| Crystal | Symmetry | System | Functional | Remark | Result | expt. |
|---|---|---|---|---|---|---|
| Au3Cu | I4/mmm | +2.4% biaxial strain in the (100) plane, other dimensions held | LDA | - | computed energy band gap 0.0 eV | unstrained Au3Cu (ordered L1_2, Pm-3m): band gap 0 eV (metallic, no gap) |
| 9R-BaRuO3 | R-3m | -3.6% uniaxial strain along [11-20], other dimensions held | PET-OMat-S (machine-learned potential) | - | strain energy 10.39 meV atom⁻¹; stress along the uniaxial loading direction (positive for tension) -6.869 GPa | - |
| BaBO3 | P1 | - | r²SCAN | - | bulk modulus B 40 GPa | - |
| trigonal HfPbSe3Te | P3m1, no. 156 | - | r²SCAN+D3(BJ) | - | bulk modulus B 30 GPa | - |
| tetragonal strontium gold copper germanide (SrAuCuGe2) | I-4m2, no. 119 | (001) in-plane biaxial strain of +0.75% | PBEsol | - | strain perpendicular to the (001) plane -0.637 % | - |
| cubic Zr-Ru-Fe-Sn compound ZrRuFeSn | F-43m, no. 216 | uniaxial strain ε = +0.8% along [110] | PBEsol | without LO-TO splitting | highest optical phonon frequency at Γ 225 cm⁻¹ | - |
| rhombohedral Mg2SeTe | R-3m, no. 166 | at p = 2 GPa | PET-OMAD-S (machine-learned potential) | - | cell volume per atom 22 Å³ per atom | - |
| BaSnWO6 | P312 | - | LDA | - | cell volume per atom 15 Å³ per atom | - |
| cubic zirconium germanide (ZrGe) | F-43m, no. 216 | - | HISS+SOC | - | computed energy band gap 0.7 eV | ZrGe (Pnma): band gap 0 eV (metallic, no gap) |
| Na4Ag2BrCl5 | Cmmm | - | mBEEF | - | conduction-band effective mass 0.41 m_0 | - |
| rhombohedral sodium rubidium thallium iodide (NaRb2TlI6) | R-3, no. 148 | - | vdW-DF3-opt1 | - | formation energy -1.3 eV atom⁻¹ | - |
| Na3HF2 | Immm | -1.6% uniaxial strain along [001] | r²SCAN | - | cell volume per atom 12 Å³ per atom | - |
| orthorhombic Ta-Ru-Al compound Ta2RuAl | Immm, no. 71 | - | PBEsol | - | room-temperature resistivity 25 micro-ohm cm | - |
| La2Br4ICl | Amm2 | - | PBEsol | without LO-TO splitting | highest optical phonon frequency at Γ 216 cm⁻¹ | - |
| tetragonal Mn-Cu-Pt compound MnCuPt8 | P4/m, no. 83 | - | MACE-MPA-0 (machine-learned potential) | not the ground state | shear sound speed (polycrystalline) 1.893 km s⁻¹; Debye characteristic temperature from elastic data 256.6 K | - |
| cubic bismuth gallium oxide (Bi3GaO) | Pm-3m, no. 221 | - | MACE-MPA-0 (machine-learned potential) | without LO-TO splitting | highest optical phonon frequency at Γ 156 cm⁻¹ | - |